Q: What does r2SCAN meta-GGA give for CsK2MnSe4 (I-42m) (spins parallel)?
A: The maximum local spin moment is 2.342 μB.

Task: estimate the vdW-DF-cx+SOC result for monoclinic MnHgF6 (C2/m, No. 12).
Answer: maximum local spin moment 2.672 μB and maximum on-site orbital magnetic moment (absolute value) 0.030 μB